At the HISS level, O_i near the a-SiO2/a-InGaZnO4 interface (3.2 Å into the amorphous InGaZnO4 from interface 2, bonded to 2 In + 1 O at charge +1, bonded to 3 In + 1 Zn at charge -2) (remark: one site in one model; includes a wider rearrangement of the stack; the same calculation in HSE06 missed its lab check) shows a thermodynamic charge-state transition energy (+1/0) measured from the valence band top of amorphous InGaZnO4 of 2.05 eV.
At the TASK level, N replacing O, plus added F, near the interface of an amorphous Al2O3 layer on amorphous InGaZnO4 (6.5 Å into the amorphous InGaZnO4 from interface 1) (remark: one site in one model; a metastable level in HSE06; the glass itself may hold the carrier; includes a wider rearrangement of the stack; an unsure charge correction; its depth differs with its charge; the same calculation in HSE06 missed its lab check) shows a thermodynamic charge-state transition energy (+4/+3) measured from the valence band top of amorphous InGaZnO4 of 1.51 eV.